DFT results

formula & space group & functional & compression modulus [GPa] \\
\hline
Hf3Ti5V & P-62m & r2SCAN & 103 \\
Ir2CsB2 & P4/mmm & r2SCAN+rVV10 & 82 \\
Rh2Y2Si & C2/c & r2SCAN & 114 \\
Sn3Pd2CoTe3 & Pca2_1 & r2SCAN & 88 \\
NaCr4Tc(CO)20(C2HNF2)3(CN)F2 & P1 & r2SCAN+rVV10 & 11 \\
MgRuO4H2 & P6_3/m & r2SCAN & 59 \\
Pd3NaO4 & Pmmm & r2SCAN & 123 \\
Mo2Ni6Sb2O17 & R32 & r2SCAN+U+rVV10 & 89 \\
RuTh3SrS3 & P4/mmm & r2SCAN+rVV10 & 89 \\
InNi6Te2 & I4mm & r2SCAN & 119 \\
Sc2Zr3H4S2 & I4/mmm & r2SCAN & 112 \\
WSc2Si2 & P4/mbm & r2SCAN & 141 \\
GaTa2C MAX phase & P6_3/mmc & r2SCAN & 211 \\
AlKTe2 & I4/mcm & r2SCAN+rVV10 & 24 \\
Ta2SbO6F3 & P-3c1 & r2SCAN & 39 \\
Al3In3SiS8 & P222 & r2SCAN+rVV10 & 34 \\